Sc<sub>4</sub>BCl<sub>6</sub> in Pbam, orthorhombic by r2SCAN -> mean phonon frequency (Sc) 224 cm-1, mean phonon frequency (B) 502 cm-1, mean phonon frequency (Cl) 182 cm-1
Mg<sub>14</sub>ZnFeO<sub>16</sub> in Pmmm, orthorhombic by r2SCAN+U -> mean phonon frequency (Mg) 345 cm-1, mean phonon frequency (Zn) 190 cm-1, mean phonon frequency (Fe) 228 cm-1, mean phonon frequency (O) 438 cm-1
SeS in P1, triclinic by r2SCAN+rVV10 -> mean phonon frequency (Se) 129 cm-1, mean phonon frequency (S) 230 cm-1
CuZnMnSnSe4 in I-4 by r2SCAN+rVV10 -> mean phonon frequency 134 cm-1, Debye temperature of the mean phonon frequency 257 K, widest phonon gap 0 cm-1, zero point energy 25.0 meV/atom, isochoric specific heat at 298 K 0.309 J/(g K)
Rb<sub>2</sub>U<sub>2</sub>O<sub>7</sub> in P2<sub>1</sub>/c, monoclinic by r2SCAN -> mean phonon frequency (Rb) 88 cm-1, mean phonon frequency (U) 154 cm-1, mean phonon frequency (O) 371 cm-1
ZnMnSi<sub>2</sub>O<sub>6</sub> in C2/c, monoclinic by r2SCAN+U -> mean phonon frequency (Zn) 189 cm-1, mean phonon frequency (Mn) 191 cm-1, mean phonon frequency (Si) 588 cm-1, mean phonon frequency (O) 506 cm-1
Ca<sub>2</sub>SnIrO<sub>6</sub> in P2<sub>1</sub>/c, monoclinic by r2SCAN -> mean phonon frequency (Ca) 218 cm-1, mean phonon frequency (Sn) 211 cm-1, mean phonon frequency (Ir) 192 cm-1, mean phonon frequency (O) 420 cm-1
BaPtGe in P2<sub>1</sub>3, cubic by r2SCAN -> mean phonon frequency (Ba) 81 cm-1, mean phonon frequency (Pt) 99 cm-1, mean phonon frequency (Ge) 174 cm-1